crystal & system & functional & remark & result \\
\hline
H-elimination step cyclo[C(CC)CCHCCHCH]* → cyclo[C(CC)CCCCHCH]* + H* on an Ru(10-11) slab & - & optB88-vdW//rev-vdW-DF2 & not checked against measurements & energy of reaction with all species adsorbed separately 0.34 eV \\
reaction Co(acac)* + O* → Co(CH3C(O)CHC(CH2)O)* + OH* on Co(0001) & acac: acetylacetonate & r²SCAN+rVV10//rev-vdW-DF2 & this method puts whole depositions too far uphill & energy of reaction with all species adsorbed separately -0.35 eV \\
H-covered Ge(111) & reaction SnH4(g) + H* → SnH3* + H2(g) (exchange with a surface group; the two bonds swap partners) at a surface Ge atom, 1.25 nm² cell & HSE06-D3(BJ)//r²SCAN+rVV10 with a ωB97M-V cluster correction & not checked against measurements; other bonds change too; the product isn't quite the equation's & reaction energy ΔE, separated reactants → separated products 0.32 eV; reaction energy ΔE, separated reactants → adsorbed products (before desorption) 0.27 eV; desorption energy of the volatile product 0.05 eV \\
the reaction Al(CH3CH(CH2)CH3)2(Cp)* → Al(CH3CH(CH2)CH3)2* + (Cp)* on Al-terminated γ-TiAl(110) & - & r²SCAN+rVV10//rev-vdW-DF2 & this method puts whole depositions too far uphill; the slab's lower magnetic state isn't used & energy of reaction with all species adsorbed separately -0.73 eV \\
the reaction Hf(NH2)Cl3* → Hf(NH2)Cl2* + Cl* on Hf/N-terminated HfN(100) & - & r²SCAN+rVV10//rev-vdW-DF2 & this method puts whole depositions too far uphill; the program warned about an electronic state & energy of reaction with all species adsorbed separately 0.71 eV \\
otherwise bare Si(001)-2×1 with one P atom in the nearest like top site that isn't bonded to the site & reaction SiH2Cl* → SiH2* + Cl* (decomposition of an adsorbed fragment; the group's Cl moves to a surface Si atom that is three or more bonds from its site, and its Si atom bonds to a surface Si atom that is two bonds from its site) at the two atoms of one dimer (Si-SiH2Cl and Si-Cl), in-plane supercell area 2.36 nm² & HSE06-D3(BJ)//r²SCAN+rVV10 & not checked against measurements & ΔE$_{r}$ to the product at the lowest-energy site found -0.90 eV \\
CH$_{2}$CH* dissociation to CH$_{2}$C* + H* on the CoAl(110) surface exposing both Al and Co & - & r²SCAN+rVV10//rev-vdW-DF2 & not checked against measurements; the slab's lower magnetic state isn't used & energy of reaction with all species adsorbed separately -0.62 eV \\
reaction CH$_{3}$C(O)$_{2}$CHC(CH)O* + O* → CH$_{3}$C(O)$_{2}$CHC(C)O* + OH* on the Mo(110) surface & - & r²SCAN+rVV10//rev-vdW-DF2 & not checked against measurements & energy of reaction with all species adsorbed separately 0.78 eV \\
reaction Cu(iPr-amd)* → Cu* + iPr-amd* on Al-terminated θ-CuAl2(001) & iPr-amd: N,N'-diisopropylacetamidinate & RPBE//rev-vdW-DF2 & this method puts whole depositions too far uphill; the surface itself rearranges & energy of reaction with all species adsorbed separately 0.02 eV \\
amorphous SiO$_{2}$ surface bearing 4.1 OH groups per nm² & reaction O-H* + Zr(NMe2)4 → O-Zr(NMe2)3* + HNMe2 (Zr(NMe2)4 = tetrakis(dimethylamido)zirconium) at a full inhibitor layer of acetic acid (bound by AcOH + OH* → C2H3O2* + H2O; 3.4 per nm²), in-plane cell area 1.45 nm² & HSE06-D3(BJ)//r²SCAN+rVV10 & not checked against measurements; one patch of a glass that a learned potential made; the slab has a lower form & adsorbed-product state energy with respect to the isolated reactants -1.11 eV; overall reaction energy, separated reactants to separated products -1.03 eV \\
clean (111) facet of Pt & reaction HfCp2Me2 → C12H15Hf* + H* (by C-H scission; HfCp2Me2 = bis(cyclopentadienyl)dimethylhafnium), in-plane cell area 1.07 nm² & rev-vdW-DF2//r²SCAN+rVV10 & not checked against measurements; its electronic state is in doubt & adsorbed-product state energy with respect to the isolated reactants -2.04 eV \\
bare W(110) & reaction Br* + H* → HBr (ligand's removal by adsorbed hydrogen; following HBr → Br* + H*), 1.13 nm² cell & rev-vdW-DF2//r²SCAN+rVV10 & not checked against measurements & overall reaction energy, products separated 2.91 eV \\
amorphous Si$_{3}$N$_{4}$ surface with 4.3 NH$_{2}$ nm⁻² and 4.3 NH nm⁻² & reaction RuO4 → RuO4* (in which the surface's Si-N bond parts), in-plane cell area 1.16 nm² & rev-vdW-DF2//r²SCAN+rVV10 & not checked against measurements; its edge-sharing tetrahedra may be unusually reactive; its electronic state is in doubt; one patch of a glass that a learned potential made; the slab has a lower form & ΔE, separated reactants → adsorbed products, annealed surface -0.91 eV \\
H loss from adsorbed CH$_{3}$NH$_{2}$ to give CH$_{2}$NH$_{2}$* and H* on β-Mo$_{2}$N(001) with Mo/N termination & - & rev-vdW-DF2 & not checked against measurements; the program warned about an electronic state & energy of reaction with all species adsorbed separately -0.09 eV \\
dissociation of adsorbed CH$_{3}$Br into CH$_{3}$* and Br* on Si-terminated NbSi$_{2}$(10-12) & - & RPBE//rev-vdW-DF2 & not checked against measurements & energy of reaction with all species adsorbed separately -1.70 eV \\
the reaction SiH3SiHSiH3* → SiH3SiH* + SiH3* on Ru/Si-terminated CsCl-type RuSi(110) & - & r²SCAN+rVV10//rev-vdW-DF2 & not checked against measurements; a bond is so stretched that an adsorbate may be little more than its pieces & energy of reaction with all species adsorbed separately -0.11 eV \\
the reaction CH2CHCHCH2O* → CH2CHCHCH2* + O* on Ir(211) & - & r²SCAN+rVV10//rev-vdW-DF2 & not checked against measurements & energy of reaction with all species adsorbed separately -0.86 eV \\
the reaction iPr-amd* → CH3CH(CH3)NC(CH3)NC(CH3)CH3* + H* on Al/Ni-terminated NiAl(110) & iPr-amd: N,N'-diisopropylacetamidinate & r²SCAN+rVV10//rev-vdW-DF2 & not checked against measurements & energy of reaction with all species adsorbed separately 0.32 eV \\
the reaction H2* + Cl* → HCl* + H* on Rh(111) precovered with 6.0 I per nm² & 1.01 nm² cell & rev-vdW-DF2 & not checked against measurements & energy of reaction with all species adsorbed separately 0.30 eV \\
COH* dissociation to CO* + H* on the TiN(100) surface exposing both N and Ti & - & optB88-vdW//rev-vdW-DF2 & not checked against measurements & energy of reaction with all species adsorbed separately -0.95 eV \\
surface reaction IrH(PF$_{3}$)_ads → IrH_ads + PF$_{3}$_ads at the Al/Ir-terminated (110) surface of IrAl & - & RPBE//rev-vdW-DF2 & this method puts whole depositions too far uphill & energy of reaction with all species adsorbed separately 0.40 eV \\
a-SiC:H with 42 at.% H (modeled as Si$_{40}$C$_{44}$H$_{60}$) & reaction Si-CH3 + H2O → Si-OH + CH4 of one molecule with one Si-CH3 bond, local environment of one bond selected as typical: 1.88 Å long, 1 H and 3 C on the attacked Si, 3 H and 1 Si on the outgoing C, whose other bonds lie at 109°, 111° and 115° to it & r²SCAN on r²SCAN+rVV10 geometries & the same calculation in r2SCAN+rVV10 missed its lab check on reaction energies; the glass is a bond-switching model & final-state energy relative to the free reactant molecule and pristine glass (by-product in the gas phase, negative if exoergic) -1.42 eV \\
amorphous Ta2O5 with 4.7 OH per nm² & reaction O-H* + Ru(C6H6)(chd) → O-Ru(chd)(C6H6·H)* (Ru(C6H6)(chd) = (benzene)(1,3-cyclohexadiene)ruthenium), 1.27 nm² cell & r²SCAN+rVV10 & not checked against measurements; one patch of a glass that a learned potential made; the slab has a lower form & ΔE, separated reactants → adsorbed products, annealed surface -0.58 eV \\
hydroxylated bixbyite In2O3(111), with 3.4 bridging OH per nm² & etch step HCl(g) → Cl (on 1 In) + H (on 1 O) (HCl splitting its H-Cl bond, starting over In and O), A$_{cell}$ = 1.78 nm² & rev-vdW-DF2//r²SCAN+rVV10 & not checked against measurements & reaction energy from separated reactants to product -1.68 eV \\
surface reaction NH* + O* → OH* + N* on the Ni/Si-terminated NiSi(111) surface & - & rev-vdW-DF2 & not checked against measurements & energy of reaction with all species adsorbed separately 0.67 eV \\
the reaction C2H5* → C2H4* + H* on Si/Ti-terminated Ti5Si3(0001) & - & r²SCAN+rVV10//rev-vdW-DF2 & not checked against measurements; run without spin, with rev-vdW-DF2's change with spin added; the program warned about an electronic state & energy of reaction with all species adsorbed separately -0.78 eV \\
reaction CoCl2* + Si* → CoCl* + SiCl* on Co/Si-terminated CoSi(100) & - & optB88-vdW//rev-vdW-DF2 & this method puts whole depositions too far uphill & energy of reaction with all species adsorbed separately 0.41 eV \\
borophosphosilicate glass with three B and two P to 14 Si (modelled as Si28B6P4O75) & reaction P=O + H2O → P(OH)-OH of one molecule with one P=O bond, lowest found in a search over such bonds & r²SCAN+rVV10 & this method missed its lab check on reaction energies; the glass is a bond-switching model & reaction energy relative to the gas-phase molecule and the pristine glass (negative = exothermic) -0.84 eV \\
(100)-(2×1) Si$_{0.5}$Ge$_{0.5}$ with one F on each dimer atom & etch step (*Si)2(*SiF)GeF + F(g) → (*Si)(*SiF)GeF2 + *Si• (F• breaking the Ge-Si back bond, from the Ge side), initial bond lengths at one Ge site: Ge–F 1.74 Å, Ge–Si 2.40, 2.41, 2.46 Å, cell area 1.22 nm² & r²SCAN+rVV10 & not checked against measurements; its electronic state is in doubt; one random arrangement of the alloy & reaction energy from the separated reactants to the product -2.96 eV \\
reaction cyclo[CCCHCHCH]* → CCHCHCHC* on Mo/Si-terminated tetragonal MoSi2(110) & - & optB88-vdW//rev-vdW-DF2 & not checked against measurements & energy of reaction with all species adsorbed separately 0.40 eV \\
decomposition of the HI adsorbate to H and I adatoms on silicon-terminated TaSi$_{2}$(10-12) & - & RPBE//rev-vdW-DF2 & not checked against measurements; the surface itself rearranges & energy of reaction with all species adsorbed separately -1.26 eV \\
reaction cyclo[CH(Si)CHCHCHCH]* → (Cp)* + Si* on Si-terminated CoSi2(111) & - & RPBE//rev-vdW-DF2 & not checked against measurements & energy of reaction with all species adsorbed separately 0.63 eV \\